Computed values

Crystal, Space group, System, Functional, Density of states within about 0.4 eV of the Fermi level [states/eV per atom]
LaY2In6, P6/mmm, "neutral vacant Y site, supercell of 27 atoms", r²SCAN, 0.525
HfZr6In, P4/mmm, "neutral vacant In site, supercell of 32 atoms", HSE06, 0.958
Y2Ir3Ga, R-3m, "neutral Y-on-Ga antisite defect, supercell of 48 atoms", HSEsol, 0.447
W2B, I4/mcm, "substitutional P impurity at the B site, 1/8 substitution", HISS, 0.383